Calculated properties

compound	symmetry	functional	lattice thermal conductivity in its best direction at 300 K by the Boltzmann equation in r2SCAN [W/(m K)]
ZnSc$_{2}$S$_{4}$	Fd$\bar{3}$m	r2SCAN meta-GGA	9.05